DFT results

Si(111), with one F on each top Si atom, etch step (*Si)3Si• + IF5(g) → (*Si)3SiF + IF4(g) (the dangling bond taking F from IF5), 1.15 nm² cell by transition-state theory on RPBE//r2SCAN+rVV10 (remark: r2SCAN+rVV10 missed its lab check on barriers; semilocal DFT tends to lower or remove radicals' barriers) → log10 of the rate of crossing the barrier in s⁻¹ (from the gas at 1 Torr, per free site, 25 °C) -1.7, log10 of the rate of crossing the barrier in s⁻¹ (from the gas at 1 Torr, per free site, 250 °C) -0.1, log10 of the rate of crossing the barrier in s⁻¹ (from the gas at 1 Torr, per free site, 600 °C) 0.9
amorphous SiO2 with 4.1 OH per nm², etch step (*O)2SiF2 + Cl2(g) → (*O)SiClF2 + *OCl (Cl2 breaking the Si-O back bond; once the site has reacted with 1 HF), at the Si that starts bonded to F at 1.57, F at 1.58, O at 1.61 and O at 1.61 Å, whose 1.61 Å bond breaks, 1.45 nm² cell by transition-state theory on HSE06-D3(BJ)//r2SCAN+rVV10 with a ωB97M-V cluster correction (remark: r2SCAN+rVV10 missed its lab check on barriers; a lower path may exist; one patch of a glass that a learned potential made; one site of one small amorphous model; the surface is metastable, as it has a lower form) → log10 of the rate of crossing the barrier in s⁻¹ (from the gas at 1 Torr, per free site, 25 °C) -51.7, log10 of the rate of crossing the barrier in s⁻¹ (from the gas at 1 Torr, per free site, 250 °C) -28.7, log10 of the rate of crossing the barrier in s⁻¹ (from the gas at 1 Torr, per free site, 600 °C) -16.2, log10 of the rate constant of crossing the barrier in s⁻¹ (from the adsorbed state, 25 °C) -47.2, log10 of the rate constant of crossing the barrier in s⁻¹ (from the adsorbed state, 250 °C) -22.0, log10 of the rate constant of crossing the barrier in s⁻¹ (from the adsorbed state, 600 °C) -8.6